DFT results

Calculations on FeB-type TiSi (applied [100]–[010] shear of +3.6%) with r2SCAN meta-GGA yield a density of states N(E) averaged over approximately E_F ± 0.2 eV of 0.281 states/eV per atom.
With SCAN, we obtain for ZrSe₂ (Fm3̄m, No. 225) (remark: doubtful) a density of states N(E) averaged over approximately E_F ± 0.2 eV of 0.252 states/eV per atom.
With DFT (PBEsol), we obtain for ZrMg (Pm-3m) a density of states N(E) averaged over approximately E_F ± 0.2 eV of 0.608 states/eV per atom, a mean magnitude of the group velocity on the Fermi surface of 3.119 10⁵ m/s, a G_VRH of 29.97 GPa, a polycrystalline Young's modulus (Hill) of 79.41 GPa and a Voigt-Reuss-Hill Poisson ratio ν_VRH of 0.325.
With DFT (PBEsol), we obtain for Ta₂WCN₂ (Amm2, No. 38) (+2.4% (100) biaxial strain, out-of-plane dimension fixed) a density of states N(E) averaged over approximately E_F ± 0.2 eV of 0.064 states/eV per atom, an E(ε) − E(0) of 32.12 meV atom⁻¹ and a mean biaxial stress (tension positive) of 19.38 GPa.